[r²SCAN shifted to the HSE06 gap] Ag2Bi2PdO6 (silver bismuth palladium oxide) (C2/m, monoclinic): refractive index at 589 nm nearly normal to the ab plane = 2.60, RI at 589 nm (vibration direction 10° from a) = 2.98, refractive index n along [010] at λ = 589 nm = 3.54